r2SCAN gives O-deficient site (V_O) with added F close to the a-La₂O₃/a-SiO₂ interface (3.1 Å deep in a-La₂O₃, measured from interface 1) (remark: one site in one model; the glass itself may hold the carrier; a lower electronic state wasn't relaxed; the same calculation in HSE06 missed its lab check) a trap energy E_T − E_V for the 0/-1 transition, with respect to the a-La₂O₃ valence band of 3.62 eV. r2SCAN gives oxygen vacancy (V_O) close to the interface between amorphous La₂O₃ and amorphous HfO₂ (at a depth of 4.9 Å in amorphous La₂O₃ from interface 1, 4-fold coordinated by La) (remark: one site in one model; the glass itself may hold the carrier; a lower electronic state wasn't relaxed; not converged with the cell's size; the same calculation in HSE06 missed its lab check) a trap energy E_T − E_V for the +1/0 transition, with respect to the a-La₂O₃ valence band of 3.12 eV.